DFT results

the Σ25 (430)[001] symmetric tilt grain boundary in fcc Ir was studied in LAK + Landauer transport (remark: the same calculation in r2SCAN missed its lab check), where its specific resistance equals 0.423 fΩ m², its mean electron reflection probability equals 45.8 % and its specific Landauer conductance (per unit area) equals 1.084 ×10¹⁵ S/m².
Within r²SCAN + Landauer transport, the Σ55 (9-52)[11-2] symmetric tilt grain boundary in bcc W (remark: this method missed its lab check) is found to have a specific resistance of 1.61 fΩ m², a mean electron reflection probability of 57.5 % and a specific Landauer conductance (per unit area) of 0.3574 ×10¹⁵ S/m².